First-principles data

KIn2Ga (F-43m) by SCAN -> formation energy per atom 0.0 eV per atom